Simulation summary

ordered Sn0.375Ge0.25Si0.375 in P3m1, #156 was studied in MACE-MPA-0 (machine-learned potential), where its lowest optical phonon frequency at Γ (imaginary shown as negative) equals 43.09 cm-1. Ag4CuIn3 in P3m1 was studied in SOGGA11, where its ΔH_f equals 0.03 eV per atom. Within r²SCAN, In4ZnS3 in P2/c, #13 is found to have a ΔH_f of -0.40 eV per atom. 1T-SiTe2 (+1.5% uniaxial strain along [11-20]) was studied in r²SCAN+rVV10, where its calculated bandgap equals 0.00 eV. Within MS0, Co2O in Pnnm (remark: doubtful: the cell isn't fully relaxed) is found to have a volume of 10.6 Å³/atom. Within PET-OMat-S (machine-learned potential), Ta4CrMn3 in P4/mmm, #123 is found to have a volume of 14.5 Å³/atom. Within r²SCAN, Rh (+1% biaxial strain in the (110) plane) is found to have an average DOS within approximately ±0.2 eV of the Fermi level of 1.299 states/eV per atom, a mean carrier speed at the Fermi energy of 6.150 10⁵ m/s, an E_strained − E_unstrained of 5.098 meV/atom and a mean in-plane normal stress in the tension-positive convention of 5.707 GPa. Hf2Sc4CuAu in Pmmm, #47 was studied in GGA-PBEsol, where its average DOS within approximately ±0.2 eV of the Fermi level equals 1.030 states/eV per atom.